First-principles data

Crystal  Symmetry  Case  Theory  Remark  Incompressibility [GPa]  measured
Ag2ZnSiSSe3  Cm  at the lattice parameters of Ag2CdSiSSe3  GGA-PBEsol  -  47  -
Zr2VW3  P4/mmm  -  MACE-MPA-0 (machine-learned potential)  -  179  -
tin dioxide  I-42d  -  LDA  doubtful: it relaxed to a cell whose proportions differ from the given one's by over 8%  9  SnO2 (rutile, P42/mnm): bulk modulus = 218 GPa (K' assumed 7)
intermetallic ScNbNi4Al2  P-6m2  -  HSE  -  154  -
intermetallic IrRh7  Fm-3m  -  GFN1-xTB (tight binding)  -  196  -
Cd2HgSSe2  Cmc21  -  Stillinger-Weber (force field)  -  57  -
C4H6O4  P21/c  -  r2SCAN+D3(BJ)  -  12  -
RhTeBr  P3m1  -  rev-vdW-DF2  -  33  -
In3GaAlSb5  Imm2  -  PET-MAD-S 1.6 (machine-learned potential)  -  45  -
plutonium  I4/mmm  -  GGA-PBEsol  -  58  Pu (P21/m): bulk modulus = 54 GPa (298 K)
intermetallic Ag3Ni3Al  R3m  -  SevenNet-l3i5 (machine-learned potential)  -  103  -
molybdenum cobalt nickel silicide Mo3Co2NiSi3  P3m1  -  PET-OMat-S (machine-learned potential)  -  179  -